With DFT-r2SCAN, we obtain for K2Pt(CN)4Cl2 (No. 14) a formation energy of -0.33 eV/atom.